Simulation summary

Formula	Space group	Functional	Bulk modulus [GPa]
Pt2HgCoO4	P2/m	MACE-MPA-0 (machine-learned potential)	124